Simulation summary

formula  symmetry  functional  remark  energy of mixing ΔE_mix (reference states: Al2AsSb and Al2PSb, both in space group R3m) [meV/atom]
Al4AsPSb2  Pm  rSCAN  doubtful: it includes the strain energy of another functional's geometry  1.426